At the HSE06 level, monoclinic HgRb2S8U3 in Cm, no. 8 shows a theoretical Eg of 0.2 eV.
According to r2SCAN, W10Si3B3 in Fmm2 has a theoretical Eg of 0.0 eV.
At the HSE06 level, BaCa3F8 in Pm-3m shows a theoretical Eg of 8.6 eV.
At the r2SCAN level, LaRuGe2Si in I4mm shows a theoretical Eg of 0.0 eV.
At the GW (G₀W₀@r²SCAN) level, monoclinic Mg3O6W in P2_1/c, no. 14 shows a theoretical Eg of 5.3 eV.
At the HSE06 level, BiAuCl6 in P-1 shows a theoretical Eg of 2.7 eV.
According to HSE06, tetragonal AuBrORb4 in I4mm, no. 107 has a theoretical Eg of 1.5 eV.
At the r2SCAN level, monoclinic BiSe2V in C2, no. 5 shows a theoretical Eg of 0.0 eV.
According to HSE06, orthorhombic CaFe2LaO6 in Pmn2_1, no. 31 has a theoretical Eg of 0.0 eV.
At the r2SCAN level, orthorhombic Ca2FeIr2 in Immm, no. 71 shows a theoretical Eg of 0.0 eV.
At the r2SCAN level, monoclinic MgN4NbSc2 in P2/m, no. 10 shows a theoretical Eg of 0.0 eV.
At the r2SCAN level, orthorhombic Ga2In3Sr in Immm, no. 71 shows a theoretical Eg of 0.0 eV.
According to r2SCAN, trigonal As4Au2Ca3Zn2 in P-3m1, no. 164 has a theoretical Eg of 0.0 eV.
According to HSE06, rhombohedral HfK3S8Sc3 in R-3m, no. 166 has a theoretical Eg of 2.5 eV.
At the HSE06 level, tetragonal Br2Cl4Cs2W in I4/mmm, no. 139 shows a theoretical Eg of 1.4 eV.
At the HSE06 level, cubic Dy3S4 in I-43d, no. 220 (remark: 4f levels left out) shows a theoretical Eg of 0.0 eV.